Computed values

Cu2ScAlO4 (space group P-3m1) | DFT (PBE) (remark: doubtful) | hole eff. mass (directional harmonic avg.) 1.167 m0
SnSiGe (space group Cm), -0.8% biaxial strain in the (100) plane | GFN1-xTB (tight binding) | lowest optical phonon frequency at Γ (imaginary shown as negative) 41.46 cm⁻¹
ordered Mg0.5Zn0.5O (space group Pmn2_1) | DFT (PBE) | effective mass of electrons 0.27 m0
Fe2CoNi (space group P4/mmm) | DFT-LDA | volume 10.6 Å^3/atom